Calculated properties

1. cubic LaH$_2$(110) on a tetragonal ZnSiAs$_2$(110) substrate: r²SCAN+rVV10 (remark: this method failed a lab check: work of separation) work of separation per unit area 1.76 J/m2
2. film of cubic GaN(110) on half-Heusler LiZnP(110): r²SCAN+rVV10 with HSE06 band edges valence band lineup (GaN measured from LiZnP) -1.75 eV, conduction band lineup (GaN measured from LiZnP) -0.60 eV
3. Ni$_3$Sn$_4$/SiGe(110): r2SCAN interfacial energy per unit area (γ$_{int}$) 0.60 J/m2
4. Sn(100)–Al-terminated 312 MAX-type Ti$_3$AlC$_2$(0001) interface: r²SCAN+rVV10 interface separation energy 1.46 J/m2, interfacial work of adhesion (bounded above by 2γ of the metal) 1.19 J/m2, contact angle 0 degrees, interface spacing 2.51 angstrom
5. cubic CoSi$_2$(110) on a cubic MnSe(100) substrate: r²SCAN+rVV10 smallest cross-interface atomic separation 2.50 angstrom, interfacial dipole energy 0.85 eV
6. film of tetragonal CuInS$_2$(110) on tetragonal CuGaSe$_2$(110): r²SCAN+rVV10 with HSE06 band edges (remark: this method missed its lab check) conduction band lineup (CuInS$_2$ measured from CuGaSe$_2$) -0.43 eV
7. P21/m V2O5(001) on I-42d AgGaTe2(101): r²SCAN+rVV10 with HSE06 band edges valence band lineup (V$_2$O$_5$ measured from AgGaTe$_2$) -2.60 eV, conduction band lineup (V$_2$O$_5$ measured from AgGaTe$_2$) -0.82 eV
8. P4/mbm Nb3Si2(100) on I-42d CuAlS2(101): r²SCAN+rVV10 (remark: this method failed a lab check: work of separation) work of separation per unit area 2.32 J/m2